First-principles data

When the (0 0 1) surface of Cu2CdSnTe3S (#8) is calculated with r2SCAN meta-GGA, the γ_surf is 0.3 J/m².

We ran r2SCAN meta-GGA on the (10-10) surface of ScAl3C3 (#194) and found that its γ_surf is 2.1 J/m².